First-principles data

Al7BN8 (Cm), Zr replacing B, alloy with an ordered atomic arrangement by DD-RSH-CAM (remark: this method missed its lab check) → highest stable charge 1 e
orthorhombic tantalum(V) nitride, interstitial Mo atom by HSE06 (remark: a lower state may be missing; a further charge may be stable; this method missed its lab check) → highest stable charge 6 e, lowest stable charge 0.00 e
diamond cubic Si (Fd-3m), Al on Si's site by r2SCAN with HSE06 band edges (remark: this method missed its lab check) → highest stable charge 0.00 e, lowest stable charge -1 e
indium(III) arsenide (InAs), interstitial B atom by DD-RSH-CAM (remark: a charge may not be stable; a lower state may be missing; this method missed its lab check) → highest stable charge 3 e
2H-MoS2 (P63/mmc), interstitial C by r2SCAN+rVV10 with HSE06 band edges (remark: a lower state may be missing) → highest stable charge 0.00 e, lowest stable charge -2 e
zinc-blende CdS (F-43m), Ti on Cd's site by HSE06 (remark: this method missed its lab check) → highest stable charge 2 e, lowest stable charge 0.00 e
copper(I) oxide (Cu2O) (Pn-3m), Ga replacing Cu by r2SCAN with HSE06 band edges (remark: a further charge may be stable; a charge may not be stable) → highest stable charge 2 e
an adatom of Mo on free-standing monolayer 2H-MoSe2 by dielectric-dependent range-separated hybrid r2SCAN (remark: a charge is only barely stable) → highest stable charge 1 e, lowest stable charge -2 e
indium aluminum arsenide (In3AlAs4) (P-43m), Fe replacing In, alloy with an ordered atomic arrangement by DD-RSH-CAM (remark: this method missed its lab check) → highest stable charge 0.00 e, lowest stable charge -1 e
wurtzite BeO (P63mc), Ti on Be's site by DD-RSH-CAM (remark: a further charge may be stable; this method missed its lab check) → highest stable charge 2 e, lowest stable charge -4 e
4H-silicon carbide, Gd replacing Si, Wyckoff 2a site, 4-fold coordinated by C, mean neighbour distance 1.88 Å by r2SCAN with HSE06 band edges (remark: a further charge may be stable; this method missed its lab check) → highest stable charge 1 e, lowest stable charge -1 e
gallium(III) nitride (GaN), interstitial Pt atom by DD-RSH-CAM (remark: a lower state may be missing; a further charge may be stable; this method missed its lab check) → highest stable charge 4 e, lowest stable charge 0.00 e
HfZrO4 (P21), Cu on Zr's site, an ordered alloy by r2SCAN with HSE06 band edges (remark: the carriers may be the host's own; a charge may not be stable; a further charge may be stable; this method missed its lab check) → highest stable charge 3 e
h-BN (P63/mmc), H on N's site by DD-RSH-CAM → highest stable charge 2 e, lowest stable charge -1 e
rhombohedral LN (R3c), Ti replacing Li by HSE06 (remark: this method missed its lab check) → highest stable charge 3 e, lowest stable charge 0.00 e
β-silicon nitride, Al replacing Si by DD-RSH-CAM (remark: a further charge may be stable; this method missed its lab check) → highest stable charge 0.00 e, lowest stable charge -1 e
aluminum nitride (AlN), Ru replacing Al by r2SCAN with HSE06 band edges → highest stable charge 3 e
α-gallium(III) oxide, Fe replacing Ga by HSE06 (remark: this method missed its lab check) → highest stable charge 2 e, lowest stable charge -1 e
aluminum arsenide (AlAs), interstitial C atom by DD-RSH-CAM (remark: a lower state may be missing; a charge may not be stable; this method missed its lab check) → highest stable charge 2 e
indium gallium zinc oxide (ZnInGaO4) (R3m), Sr replacing In by DD-RSH-CAM (remark: a lower state may be missing; the carriers may be the host's own; a charge may not be stable; a further charge may be stable; this method missed its lab check) → highest stable charge 1 e
gallium(III) phosphide (GaP), interstitial Mo atom by HSE06 (remark: a lower state may be missing; this method missed its lab check) → highest stable charge 2 e, lowest stable charge 0.00 e
gallium antimonide (GaSb), interstitial Cl atom by HSE06 (remark: a lower state may be missing; this method missed its lab check) → highest stable charge 1 e, lowest stable charge -1 e
cubic yttria (Ia-3), Ba replacing Y, Wyckoff 8a site, 6-fold coordinated by O, mean neighbour distance 2.28 Å by DD-RSH-CAM (remark: this method missed its lab check) → highest stable charge 1 e, lowest stable charge -1 e
cubic STO, interstitial Co atom by DD-RSH-CAM (remark: a lower state may be missing; the carriers may be the host's own; a charge may not be stable; a further charge may be stable; this method missed its lab check) → highest stable charge 5 e